| compound | symmetry | case | method | remark | result |
|---|---|---|---|---|---|
| monoclinic RbCoSn3O8 | Cm | - | PBE+U | - | formation energy -1.92 eV/atom |
| Al2InGa3As6 | P31m | +1.6% biaxial strain in the (0001) plane | DFT-PBEsol | without LO-TO splitting | highest zone-center phonon frequency 347 cm-1 |
| monoclinic TaVMoSi6 | P2 | at a pressure of 3 GPa | DFT-PBE | - | volume 13.5 Å³/atom |
| TaMo3Se8 | - | nanosheet | PBEsol+SOC | - | work function 5.34 eV |
| Mn2PdCdSb2 | Pm | - | DFT-PBE | doubtful: the cells may differ in a second way, such as a distortion that only some of them made, so their differences needn't come from the stated change | density of states within about 0.4 eV of the Fermi level 0.573 states/eV per atom; spin polarisation near the Fermi level -2.24 %; largest spin moment on one atom 3.427 μB |
| tetragonal KFeTi2O6 | P4/mmm | - | DFT-HSE06 | - | net magnetic moment 0.50 μB/atom |
| hexagonal Ge3C | P6_3mc | +1.5% equibiaxial strain in (0001) | DFT-PBE | - | density of states within about 0.2 eV of the Fermi level 0.147 states/eV per atom; energy relative to the unstrained cell 3.809 meV/atom; mean in-plane stress, positive in tension 2.514 GPa |
| sphalerite (ZnS) | - | +1% uniaxial strain parallel to [110] | DFT-PBE | - | energy relative to the unstrained cell 0.499 meV/atom; uniaxial stress, positive in tension 0.893 GPa |